cubic SrTiO3 (Pm-3m), Ba on Ti's site | DD-RSH-CAM | nearest-neighbour distance dNN of Ba (neighbour: O), charge 0: 2.33 angstrom | Ba displacement from the ideal lattice site, charge state 0: 0.69 angstrom | nearest-neighbour distance dNN of Ba (neighbour: O), charge -2: 2.31 angstrom | Ba displacement from the ideal lattice site, charge state -2: 0.44 angstrom